Fe3Co3Ge2 (Pmmm) by r2SCAN -> magnetisation 1.44 T, spin polarisation at Fermi level 19 %